DFT results

Cd4OS3 [P-43m] by DFT-HSE06 → net magnetization 0.00 μB per atom
alpha-ZnCl2 by HSE06+D3 → net magnetization 0.00 μB per atom